Simulation summary

Q: What does PET-MAD-S 1.6 (machine-learned potential) give for AgIn6Sn (P4/mmm) (remark: doubtful: it relaxed to a cell whose proportions differ from the given one's by over 8%)?
A: The elastic stiffness constant C44 is 2.14 GPa, the ν (Hill average) is 0.456, the polycrystalline longitudinal sound velocity is 2.608 km s⁻¹, the S-wave velocity of the polycrystalline material is 0.739 km s⁻¹ and the Debye temperature from elastic wave velocities is 86.22 K.

Task: estimate the HSE06 hybrid DFT result for BaAuZn2Ga (I4mm, tetragonal).
Answer: theoretical electronic band gap 0.00 eV

Task: estimate the r2SCAN-L result for Hf3Ta2WN6 (P3m1, trigonal) (ε_[11-20] = +3%, uniaxial).
Answer: reflectance R at λ = 589 nm 39.52 %, real part of the complex refractive index at 589 nm 2.966, extinction coefficient at 589 nm 1.972, real part of the complex refractive index at 193 nm 2.628 and extinction coefficient at 193 nm 1.684

Task: estimate the MACE-MPA-0 (machine-learned potential) result for FeNi3S4 (P-43m, cubic) (remark: without LO-TO splitting).
Answer: highest Γ-point phonon frequency 381 1/cm